Simulation summary

Calculations on La4Ni6Au2SiGe7 (space group I-42m) (+2% biaxial strain in the (001) plane, other dimensions held) with HSE06 yield a near-Fermi-level density of states (DOS, window half-width ≈ 0.4 eV) of 0.387 states/eV per atom, a ΔE vs. the undeformed cell of 10.88 meV/atom and an avg. in-plane stress (+ = tension) of 4.644 GPa. With HSE06, we obtain for lanthanum nickel antimonide (La2NiSb) (space group Pnma) (ε_[001] = +1%, uniaxial) a near-Fermi-level density of states (DOS, window half-width ≈ 0.4 eV) of 0.622 states/eV per atom, a ΔE vs. the undeformed cell of 0.406 meV/atom and an applied uniaxial stress (σ > 0 for tension) of 0.481 GPa. With HSE06+D3(BJ), we obtain for vanadium molybdenum sulfide (VMoS4) (space group C2/m) a near-Fermi-level density of states (DOS, window half-width ≈ 0.4 eV) of 0.341 states/eV per atom. Calculations on platinum nickel palladium telluride (Pt2NiPdTe8) (space group P-1) with LDA yield a near-Fermi-level density of states (DOS, window half-width ≈ 0.4 eV) of 0.461 states/eV per atom.